According to optB88-vdW//rev-vdW-DF2, splitting of chemisorbed SiBr2I2 into adsorbed SiBrI2 and a bromine adatom on Si-terminated MoSi2(112) with the tetragonal structure (remark: not checked against measurements; an adsorbate has partly split) has a ΔE of reaction with adsorbates at infinite separation of -0.51 eV.

At the DFT-r2SCAN level, LiCu2Si (Fm-3m) (remark: not checked against measurements) shows an electron-phonon coupling parameter of 0.282, a transport electron-phonon coupling constant λ_tr of 0.302 and an ω_ln (log-averaged phonon frequency) of 19.4 meV.